Calculated properties

Formula; System; Theory; Remark; In 3d BE shift vs. the defect-free film's In mean (average of 24 In sites) [eV]; Lower end of the range of In 3d binding-energy shifts ΔE_b at 24 In sites (zero at the In mean of the film without defects) [eV]; Shift in In 3d core-electron binding energy (ΔCEBE) from the In average of the film without defects, maximum of 24 indium sites [eV]; Mean shift in In 3d core-electron binding energy (ΔCEBE) across the 5 sites whose first coordination shell is 4 O, measured from the In average in the defect-free film [eV]; Mean shift in In 3d core-electron binding energy (ΔCEBE) across the 16 sites whose first coordination shell is 5 O, measured from the In average in the defect-free film [eV]; Mean shift in In 3d core-electron binding energy (ΔCEBE) across the 3 sites whose first coordination shell is 6 O, measured from the In average in the defect-free film [eV]
amorphous In-Zn oxide (In:Zn = 2:1); metal atom (of those within 4 Å) whose 1s level changes most at an O vacancy (charge +2); LAK ΔSCF on r2SCAN geometries; "not checked against measurements; a learned potential made the glass; without the cell's charged background, about 0.2 eV higher per unit of positive charge; some sites aren't minima in HSE06; some sites include a lasting rearrangement of the glass"; 0.23; -0.16; 0.76; 0.36; 0.19; 0.19